Computed values

Crystal, Space group, Case, Method, Result
Pb2ZrTiO6, Pmm2, +3.6% biaxial strain in the (001) plane, PBEsol0, computed band-gap energy 4.33 eV
Cu2O, Pn-3m, +3% uniaxial strain along [111], rigid-ion Morse (force field), "strain-induced change in total energy 1.881 meV per atom; uniaxial stress (+ tensile, − compressive) 1.538 GPa"
Ti2TaNbCo8, R3m, external pressure of 2.5 GPa, PET-OMat-S (machine-learned potential), mean atomic volume 12.3 A^3/atom
MgO2, P4_2/mnm, -, PET-OMat-S (machine-learned potential), mean atomic volume 12.2 A^3/atom